PBEsol on r²SCAN+rVV10 geometries run on anatase-type TiO2 with Ti-site co-doping by 1 Sc and 1 Ta per 16 formula units, lowest arrangement found, stress-free, space group Pmm2, the ideal anatase cell's axes a ≤ b (remark: not checked against measurements) finished: average Born effective charge of Ta along the a axis = 7.24 e, average Born effective charge of Ta along the b axis = 6.30 e, site-averaged BEC of Ta along c = 6.85 e, average Born effective charge of O along the a axis = -3.20 e, average Born effective charge of O along the b axis = -3.18 e, site-averaged BEC of O along c = -2.79 e